At the r2SCAN+rVV10 with HSE06 band edges level, I41/a CaMoO4(101) on C2/c BiVO4(11-1), fit 2 shows a valence offset (film less substrate) of -1.07 eV and a conduction offset (film less substrate) of 0.610 eV.

At the r2SCAN+rVV10 with HSE06 band edges level, a PbCl2(101) (Pnma)/RbYS2(10-14) (R-3m) junction shows a valence offset (film less substrate) of -1.47 eV and a conduction offset (film less substrate) of -0.433 eV.

At the r2SCAN+rVV10 with HSE06 band edges level, a CaSnO3(0001) (R-3)/TiO2(101) (P4_2/mnm) junction shows a valence offset (film less substrate) of 1.72 eV and a conduction offset (film less substrate) of 3.15 eV.

According to r2SCAN+rVV10 with HSE06 band edges, Fm-3m BaO(100) on I4mm BaSrTi2O6(110) [perovskite (100)] has a valence offset (film less substrate) of 0.129 eV and a conduction offset (film less substrate) of 0.0510 eV.